DFT results

| compound | symmetry | case | theory | remark | result |
|---|---|---|---|---|---|
| Cd$_2$Se$_2$TeZn | Cm | neutral vacancy on the Cd sublattice (site 4 of 4), periodic cell with 36 atoms | PBE | - | theoretical largest spacing between adjacent energy levels near the Fermi level 0.820 eV; theoretical E$_{gap}$ (HOMO-LUMO) 0.000 eV |
| O$_3$Sn$_2$Zn | P2$_1$/m | - | PBE0@PBE | - | theoretical largest spacing between adjacent energy levels near the Fermi level 1.913 eV; theoretical E$_{gap}$ (HOMO-LUMO) 1.913 eV |
| Hf$_2$O$_8$TiZr | Cmmm | neutral vacancy on the O sublattice (next to 2 Hf and 1 Zr), periodic cell with 24 atoms | PBEsol | - | theoretical largest spacing between adjacent energy levels near the Fermi level 2.193 eV; theoretical E$_{gap}$ (HOMO-LUMO) 0.203 eV |
| Al$_3$As$_3$In$_3$P$_2$Sb | P31m | Sn on the Al site, 1 in every 9 substituted | PBE | - | theoretical largest spacing between adjacent energy levels near the Fermi level 0.591 eV; theoretical E$_{gap}$ (HOMO-LUMO) 0.000 eV |
| rhombohedral BiFeO3 | R3c | Pb substituting for Bi, 1 in 6 | HSE06 | - | theoretical largest spacing between adjacent energy levels near the Fermi level 2.804 eV; theoretical E$_{gap}$ (HOMO-LUMO) 0.306 eV; total magnetization of the cell 1 μ_B; maximum spin magnetic moment on a single atom 4.108 μ_B |
| LiAgP2S6 | C2 | As substituting for S (site 4 of 4), 8.33% As | PBEsol | - | theoretical largest spacing between adjacent energy levels near the Fermi level 0.570 eV; theoretical E$_{gap}$ (HOMO-LUMO) 0.000 eV |
| GeSi5N8 | Pm | neutral Li interstitial, 28-atom cell | GFN1-xTB (tight binding) | doubtful: this method may have relaxed the cell to another structure than the given one | theoretical largest spacing between adjacent energy levels near the Fermi level 1.918 eV |
| MgO$_2$Sn | P2$_1$/m | neutral vacancy on the Sn sublattice, periodic cell with 32 atoms | PBEsol | - | theoretical largest spacing between adjacent energy levels near the Fermi level 1.468 eV; theoretical E$_{gap}$ (HOMO-LUMO) 0.539 eV |
| ordered InP$_{0.5}$As$_{0.5}$ | P$\bar{4}$m2 | Cd on the In site, 25% Cd-doped | r²SCAN+D3(BJ) | - | theoretical largest spacing between adjacent energy levels near the Fermi level 0.602 eV; theoretical E$_{gap}$ (HOMO-LUMO) 0.000 eV |
| O3-NaO$_2$Sc | - | Pb on the Sc site, 1 in every 7 substituted | LDA | - | theoretical largest spacing between adjacent energy levels near the Fermi level 2.089 eV; theoretical E$_{gap}$ (HOMO-LUMO) 0.000 eV |
| PtSiZr | F$\bar{4}$3m | vanadium on the Zr site, 1 in every 8 substituted | PBE | - | theoretical largest spacing between adjacent energy levels near the Fermi level 0.733 eV; theoretical E$_{gap}$ (HOMO-LUMO) 0.000 eV |
| ordered AlSe$_{0.75}$S$_{0.25}$ | P3m1 | - | PBE+D3(BJ) | - | theoretical largest spacing between adjacent energy levels near the Fermi level 1.231 eV; theoretical E$_{gap}$ (HOMO-LUMO) 1.231 eV |